formula, system, functional, remark, result
H added to a Si vacancy near the interface of amorphous SiO2 on amorphous InGaZnO4, 1.8 angstroms inside the SiO2 (amorphous) from interface 1, HSE06, one site in one model; a metastable level; includes a wider rearrangement of the stack; this method missed its lab check, (+1/0) charge transition level above the VBM of amorphous InGaZnO4 2.41 eV; (0/-1) charge transition level above the VBM of amorphous InGaZnO4 1.83 eV
V_O–2F complex near the interface of a-Al2O3 on a-InGaZnO4, 0.2 angstroms inside the InGaZnO4 (amorphous) from interface 1, HSE06, one site in one model; a metastable level; involves a charge at which the stack's own anions bond to each other; this method missed its lab check, (+2/+1) charge transition level above the VBM of amorphous InGaZnO4 1.68 eV